Computed values

With a tunnelling model on r2SCAN (VASP, relaxed, k points: 4), we obtain for Si-site As at the junction of amorphous Ti0.50(Si,Ge)0.50 with Si0.5Ge0.5 (sample no. 2, layer 5, site no. 1, local environment: 2 Ge, 2 Si) a common logarithm of the specific contact resistance ρ_c in Ω·cm² of -9.50. With a tunnelling model on r2SCAN (VASP, relaxed, spin orbit: False), we obtain for the Sb-doped a-Ti0.50(Si,Ge)0.50/Si0.5Ge0.5 contact (sample 2, dopant on Ge site 4 in plane 4, with 3 Ge and 1 Si neighbors) a common logarithm of the specific contact resistance ρ_c in Ω·cm² of -9.49. Calculations on Ga for Si in plane 5 (site 3, with 1 Ge and 3 Si as neighbours) at a contact of amorphous Ti0.50(Si,Ge)0.50 on Si0.5Ge0.5, wide sample 3 with a tunnelling model on r2SCAN (VASP, relaxed) yield a common logarithm of the specific contact resistance ρ_c in Ω·cm² of -9.26. With a tunnelling model on HSE06+SOC, we obtain for the a-Ti0.50Si0.50/Si contact with Si-site In in the film (wide sample #4, site #22, neighbors 8 × Ti, 2 × Si) a common logarithm of the specific contact resistance ρ_c in Ω·cm² of -8.04. With a tunnelling model on HSE06+SOC, we obtain for substitutional S on Si site 7 (4 Ti and 3 Si neighbours) in plane 1 of the a-Ti0.50Si0.50/Si contact (wide sample 1) a common logarithm of the specific contact resistance ρ_c in Ω·cm² of -9.25. Calculations on the Ga-doped a-Ti0.50Si0.50/Si contact (sample 1, dopant on Si site 1 in plane 3, with 4 Si neighbors) with a tunnelling model on HSE06+SOC yield a common logarithm of the specific contact resistance ρ_c in Ω·cm² of -8.50. Calculations on the Al-doped a-Ti0.33Si0.67/Si contact (sample 2, dopant on Si site 1 in plane 2, with 4 Si neighbors) with a tunnelling model on HSE06+SOC yield a common logarithm of the specific contact resistance ρ_c in Ω·cm² of -8.97. With a tunnelling model on r2SCAN (VASP, relaxed), we obtain for the Sb-doped a-Pt0.50Si0.50/Si contact (sample 2, dopant on Si site 4 in plane 2, with 4 Si neighbors) a common logarithm of the specific contact resistance ρ_c in Ω·cm² of -9.17. With a tunnelling model on HSE06+SOC, we obtain for the P_Si defect coordinated to 2 Ti and 3 Si at site 2 in plane 2 of Si/a-Ti0.50Si0.50 junction sample 14 a common logarithm of the specific contact resistance ρ_c in Ω·cm² of -9.21. Calculations on the B-doped a-Ti0.33Si0.67/Si contact (sample 3, dopant on Si site 1 in plane 3, with 4 Si neighbors) with a tunnelling model on r2SCAN (our DFT code, unrelaxed) yield a common logarithm of the specific contact resistance ρ_c in Ω·cm² of -9.44. Calculations on the As-doped a-Ti0.50Si0.50/Si contact (sample 11, dopant on Si site 2 in plane 4, with 4 Si neighbors) with a tunnelling model on r2SCAN (VASP, unrelaxed) yield a common logarithm of the specific contact resistance ρ_c in Ω·cm² of -9.48. With a tunnelling model on HSE06+SOC, we obtain for Sb for Si in plane 2 (site 4, with 1 Ti and 4 Si as neighbours) at a contact of amorphous Ti0.50Si0.50 on Si, sample 15 a common logarithm of the specific contact resistance ρ_c in Ω·cm² of -9.16.